Compound & Functional & Remark & Result \\
\hline
CaPtO$_{3}$(010)/rhombohedral molybdenum disulfide (0001) interface & r2SCAN+rVV10 & - & interfacial work of separation 0.71 J m-2; shortest interfacial contact distance 2.81 Å; dipole-induced potential shift at the interface -2.88 eV \\
palladium(111) on SrO-ended cubic perovskite-type strontium titanate (001) & r2SCAN+rVV10 & this method failed a lab check: a work of adhesion's change between two substrates & interfacial work of separation 1.03 J m-2; min(W$_{sep}$, 2γ_metal) 1.03 J m-2; contact angle 117 degrees \\